According to r²SCAN+rVV10, a SnPbTe<sub>2</sub>(010) slab in C2/m (4.6 Å slab) (remark: doubtful: it includes the strain energy of another functional's geometry) has a surface energy of 0.31 J/m².
According to GFN1-xTB (tight binding), zinc-blende Si<sub>0.5</sub>Sn<sub>0.5</sub> has a volume of 27.4 Å³ per atom.
According to DFT (PBE), an indium substitutional on tin (InSn) in SnAuNi<sub>2</sub> in P4/mmm (1 out of 8) has a lattice constant a of 4.135 Å, a lattice constant c of 3.496 Å, a mean distance from the doped site to its 12 nearest neighbours of 2.799 Å and a change in volume per atom of -0.074 %.
According to DFT (PBE), W<sub>2</sub>TaSi<sub>6</sub> in Fmmm has a volume of 14.1 Å³ per atom.
According to DFT (r2SCAN), the (100) surface of Pd2GeSi in P21 (14.8 Å film) has a density of states within about 0.2 eV of the Fermi level of 0.349 states/eV per atom.
At the PBE+U level, the (11-20) surface of MgZnSSe in P3m1 (6.1 Å film) shows an ionization potential of 6.10 eV.
According to DFT (PBE), ordered Cd0.25Zn0.75Se0.25S0.25Te0.5 in Cm, #8 has a density of 5.185 g/cm³, a mean distance to the nearest neighbour of 2.513 Å, a lattice constant a of 8.529 Å, a lattice constant b of 8.470 Å, a lattice constant c of 5.983 Å and a β of the conventional cell of 90.18 °.
At the DFT (PBE) level, an AlIn<sub>2</sub>Cu<sub>3</sub>O<sub>6</sub>(100) slab in C2/m (15.2 Å slab) shows a computed smallest direct gap of 0.639 eV.